amorphous InGaZnO4 with a low mass density of 5.24 g cm⁻³, O atom (bonded to 2 In and 2 Zn; 3.19 Å from the defect) at an O vacancy (charge 0; the missing O was bonded to 2 In and 2 Zn; nearest metals In at 1.5 Å, Zn at 2.3 Å, In at 2.3 Å, Zn at 3.3 Å and Ga at 3.4 Å)
functional: r²SCAN
remark: such values missed their lab check; a learned potential made the glass
electric quadrupole coupling constant C_Q of the O-17 nucleus: -2.02 MHz
EFG asymmetry parameter η: 0.34